First-principles data

Compound  Symmetry  System  Functional  Result
Ag2HgGeS2Se2  C2  neutral S antisite on the Se site (S_Se), 32-atom cell, from the pure elements  SevenNet-l3i5+D3(BJ) (machine-learned potential)  formation energy -0.21 eV
Au3O4  P21/c  -  r2SCAN+rVV10  E_form -0.11 eV atom⁻¹